Compound  System  Functional  Remark  Al 2p3/2 BE (vs. E<sub>vac</sub> of the adsorbate-free surface, one-point calibration to experiment) [eV]
clean α-Al<sub>2</sub>O<sub>3</sub>(0001) surface  surface Al atom (bonded to 3 O, and to N of the adsorbate; 0.3 Å above the adsorbate-free surface's top heavy atom; one of 3 alike) beside intact adsorbed Zr(NEtMe)4, θ = 0.73 nm⁻²  PBEsol ΔSCF on r2SCAN+rVV10 geometries  its lab check passed, but had no case like this; its calibration, in a metal, may not carry over  77.88